First-principles data

At the transition-state theory on ωB97M(2)//PBE0-D3(BJ) level, the gas-phase reaction Sc(OEt)3 + H2O → Sc(OH)(OEt)2 + EtOH (remark: not checked against measurements; the saddle lies below the separated products; the reactants first form a complex; the barrier from the reactants' complex may be much higher) shows a log10(k′/s⁻¹), with k′ the pseudo-first-order rate constant at 100 Pa co-reactant and 200 °C of 6.9. According to transition-state theory on ωB97M(2)//PBE0-D3(BJ), the gas-phase reaction Ru(Me-amd)2 + H2O → Ru(OH)(Me-amd) + HMe-amd (Me-amd: N,N'-dimethylacetamidinato) (remark: not checked against measurements; the saddle lies below the separated products; the barrier from the reactants' complex may be much higher) has a log10(k′/s⁻¹), with k′ the pseudo-first-order rate constant at 100 Pa co-reactant and 300 °C of -2.7 and a log10(k′/s⁻¹), with k′ the pseudo-first-order rate constant at 100 Pa co-reactant and 400 °C of -0.8. At the transition-state theory on ωB97M(2)//PBE0-D3(BJ) level, the gas-phase reaction Ga(iPr-amd)3 + H2O → Ga(OH)(iPr-amd)2 + HiPr-amd (iPr-amd: N,N'-diisopropylacetamidinato) (remark: not checked against measurements; the barrier from the reactants' complex may be much higher) shows a log10(k′/s⁻¹), with k′ the pseudo-first-order rate constant at 100 Pa co-reactant and 200 °C of -2.0, a log10(k′/s⁻¹), with k′ the pseudo-first-order rate constant at 100 Pa co-reactant and 300 °C of -1.3 and a log10(k′/s⁻¹), with k′ the pseudo-first-order rate constant at 100 Pa co-reactant and 400 °C of -0.8. At the transition-state theory on r2SCAN-D4//PBE0-D3(BJ) level, the gas-phase reaction Mg(OMe)2 + NH3 → Mg(NH2)(OMe) + MeOH (remark: not checked against measurements; the saddle lies below the separated products; the reactants first form a complex; the barrier from the reactants' complex may be much higher) shows a log10(k′/s⁻¹), with k′ the pseudo-first-order rate constant at 100 Pa co-reactant and 200 °C of 1.7, a log10(k′/s⁻¹), with k′ the pseudo-first-order rate constant at 100 Pa co-reactant and 300 °C of 2.9 and a log10(k′/s⁻¹), with k′ the pseudo-first-order rate constant at 100 Pa co-reactant and 400 °C of 3.7. At the transition-state theory on r2SCAN-D4//PBE0-D3(BJ) level, the gas-phase reaction TiEt4 + H2S → TiEt3(SH) + C2H6 (remark: not checked against measurements; the barrier from the reactants' complex may be much higher) shows a log10(k′/s⁻¹), with k′ the pseudo-first-order rate constant at 100 Pa co-reactant and 200 °C of -0.7 and a log10(k′/s⁻¹), with k′ the pseudo-first-order rate constant at 100 Pa co-reactant and 400 °C of -0.1. According to transition-state theory on CCSD(T)//PBE0-D3(BJ), the gas-phase reaction AlMeCl2 + NH3 → AlCl2(NH2) + CH4 (remark: not checked against measurements; the barrier from the reactants' complex may be much higher) has a log10(k′/s⁻¹), with k′ the pseudo-first-order rate constant at 100 Pa co-reactant and 200 °C of -0.5, a log10(k′/s⁻¹), with k′ the pseudo-first-order rate constant at 100 Pa co-reactant and 300 °C of 0.0 and a log10(k′/s⁻¹), with k′ the pseudo-first-order rate constant at 100 Pa co-reactant and 400 °C of 0.3.